At the MACE-MPA-0 (machine-learned potential) level, Ti4CoIrNi2Si4 [Pm] shows a formation enthalpy of -0.9 eV atom⁻¹. At the MACE-MPA-0 (machine-learned potential) level, a (11-20) slab of Hg3Zn2Se2Te3 [R3m, no. 160] (6.7 Å thick film) shows a surface energy σ of 0.1 J/m². At the PBE level, a (100) slab of Cu3Al2 [C2/m, no. 12] (3.5 Å thick film) (remark: doubtful: it includes the strain energy of another functional's geometry) shows a surface energy σ of 1.3 J/m². According to optB88-vdW, the point defect Bi_Se in TaSe2 [P6_3/mmc, no. 194] (1 of 16 replaced) (remark: doubtful: it includes the strain energy of another functional's geometry) has a substitutional energy of 2.1 eV. At the LAK level, defect chalcopyrite CdGa2Se4 shows a formation enthalpy of -0.8 eV atom⁻¹. According to PET-MAD-S 1.6+D3(BJ) (machine-learned potential), HfZrPt2Se8 [C2/m, no. 12] has a bulk elastic modulus of 37 GPa. According to WC, Li substituting for Ge (next to 2 Se and 1 Te) in a sheet of Ge4Se3Te (1 in 16) (remark: doubtful) has a total spin magnetic moment of the cell of 0.484 μ_B and a largest single-site spin moment (m_max) of 0.105 μ_B. According to PET-OMat-S (machine-learned potential), a (110) slab of MnCo [Pm-3m, no. 221] (4.0 Å thick film) has a surface energy σ of 2.5 J/m². At the PBEsol level, the point defect Sn_Ti (site 3 of 3) in Hf2Ti5N7 [P-1, no. 2] (1 of 10 replaced) shows a density of states N(E) averaged over approximately E_F ± 0.4 eV of 0.379 states/eV per atom. At the PBE level, a (010) slab of W3GeSi5 [Fmm2, no. 42] (20.7 Å thick film) shows a work function φ of 4.3 eV. According to PBE, a sheet of NbWS4 [Cm] (1 layer) (remark: doubtful: it includes the strain energy of another functional's geometry) has a formation enthalpy of -1.0 eV atom⁻¹. According to r2SCAN+D3(BJ), the neutral point defect Se_S (next to 2 Hf and 1 Ti) in HfTiS2Se2 [Pm, no. 6] (24 atoms per supercell, pure elements as reference) has a formation energy of 0.5 eV. At the LAK level, the (100) surface of Pb3Se2Te [Immm] (6.7 Å film) (remark: doubtful: it includes the strain energy of another functional's geometry) shows a surface energy σ of 0.5 J/m². At the PBE+D3(BJ) level, the neutral point defect V_In (site 1 of 2) in InAl2Sb3 [P1, no. 1] (24 atoms per supercell, pure elements as reference) (remark: doubtful: it includes the strain energy of another functional's geometry) shows a formation energy of 2.3 eV. According to r2SCAN, a (100) slab of B19 WIr (13.3 Å thick film) has a density of states N(E) averaged over approximately E_F ± 0.2 eV of 0.635 states/eV per atom. According to LDA, the neutral point defect V_N (site 6 of 6) in ScGa3Al2N6 [P3m1, no. 156] (36-atom supercell) (remark: doubtful: the moment doesn't fit the electron count, so bands are partly filled on this k-mesh) has a theoretical widest band gap in the vicinity of the Fermi level of 2.455 eV and a theoretical occupied-unoccupied gap of 0.000 eV. According to PBE, a neutral Sc vacancy in ScAg2Al [Fm-3m] (32-atom cell, from the pure elements) (remark: doubtful: it includes the strain energy of another functional's geometry) has a formation energy of 1.2 eV. According to r2SCAN, the (0001) surface of MoRu3 [P63/mmc] (8.6 Å film) has a theoretical energy gap of 0.0 eV. According to SCAN, Hf2SnGeO8 [Immm, no. 71] has a m_e* of 0.34 m_0. According to PBE, the point defect C_N in willemite-II Si3N4 (doped with 3.12% carbon) has a cell length a of 6.504 angstrom, a mean distance between the dopant and its 3 nearest neighbours of 1.827 angstrom and a lattice volume change on a per-atom basis of 0.591 %. According to RPBE, a (100) slab of MnP-type NiSi [Pnma, no. 62] (7.7 Å thick film) has a density of states N(E) averaged over approximately E_F ± 0.2 eV of 0.585 states/eV per atom. At the PBE level, the point defect Hf_Zr (next to 6 C) in Zr4C3N [R-3m, no. 166] (doped with 6.25% hafnium) shows a cell length a of 3.313 angstrom, a unit-cell edge length c of 32.41 angstrom, a mean distance between the dopant and its 6 nearest neighbours of 2.344 angstrom and a lattice volume change on a per-atom basis of -0.258 %. According to HSE06, a freestanding sheet of WSeTe has an E_vac − E_CBM of 3.2 eV. At the PET-MAD-S 1.6 (machine-learned potential) level, the point defect P_Te in a sheet of TiPtSe3Te (1 of 6 replaced) shows a substitutional energy of 0.9 eV.